First-principles data

v2-sregTM run on hexagonal PtRu₄ [No. 194], Pt-site Pd, with 25% palladium finished: D(E) averaged from about 0.4 eV below to about 0.4 eV above EF = 0.962 states/eV per atom
r²SCAN run on tetragonal Ni₆Fe [No. 139], Ni-site Li (site 3 of 3), with 16.7% lithium finished: D(E) averaged from about 0.4 eV below to about 0.4 eV above EF = 0.881 states/eV per atom, spin polarisation of the electronic states near the Fermi level = -67.33 %, net μ_spin per cell = 5.907 Bohr magnetons, largest atomic spin magnetic moment = 2.875 Bohr magnetons
r²SCAN run on tetragonal Ni₂CeGe₂ [No. 139], Ni-site Co, with 25% cobalt finished: D(E) averaged from about 0.4 eV below to about 0.4 eV above EF = 1.611 states/eV per atom, spin polarisation of the electronic states near the Fermi level = 30.26 %, net μ_spin per cell = 2.607 Bohr magnetons, largest atomic spin magnetic moment = 1.380 Bohr magnetons
r2SCAN+D3(BJ) run on orthorhombic VWS₃Se [No. 44], S-site Cl (site 2 of 3), 1 in every 12 substituted finished: D(E) averaged from about 0.4 eV below to about 0.4 eV above EF = 0.178 states/eV per atom, spin polarisation of the electronic states near the Fermi level = -50.37 %, net μ_spin per cell = 2.909 Bohr magnetons, largest atomic spin magnetic moment = 0.907 Bohr magnetons
HSE run on monoclinic InLa₃O₃ [No. 12], neutral O vacancy (site 2 of 3), 28-atom supercell (remark: doubtful) finished: D(E) averaged from about 0.4 eV below to about 0.4 eV above EF = 0.181 states/eV per atom
r2SCAN+D3(BJ)-ATM+SOC run on Y2Hf3Zn2 [R3m], Al substituting for Zn (next to 4 Hf, 4 Y and 3 Zn), 1 in 8 finished: D(E) averaged from about 0.4 eV below to about 0.4 eV above EF = 0.666 states/eV per atom
GGA-PBEsol run on triclinic ordered Sn₀.₅Ge₂.₅C [No. 1], neutral Sn vacancy, 32-atom supercell finished: D(E) averaged from about 0.4 eV below to about 0.4 eV above EF = 0.197 states/eV per atom
HSEsol run on tetragonal ZnRh₃La₂P₄ [No. 115] finished: D(E) averaged from about 0.4 eV below to about 0.4 eV above EF = 0.264 states/eV per atom